First-principles data

## one Hf atom on free-standing monolayer 1T-SnS2 with one S vacancy in the upper face
HSE06+rVV10 on r2SCAN+rVV10 geometries results
remark: not checked against measurements; may not be converged; the highest hop lies on one face, not in the crossing; a lower state that displaces an atom of the sheet isn't counted
barrier to pass through the sheet from its deepest site: 3.43 eV

## one Hf atom on a perfect, vacancy-free 1H-WSe<sub>2</sub> ML sheet (freestanding)
RPBE on r2SCAN+rVV10 geometries results
remark: not checked against measurements; the highest hop lies on one face, not in the crossing; assumes that the spin changes freely; a lower state that displaces an atom of the sheet isn't counted
barrier to pass through the sheet from its deepest site: 0.77 eV